Calculated properties

formula  space group  method  remark  highest phonon wavenumber at q = 0 (without LO–TO splitting) [cm⁻¹]
MgCd2S2Te  No. 156  PET-MAD-S 1.6 (machine-learned potential)  without LO-TO splitting  308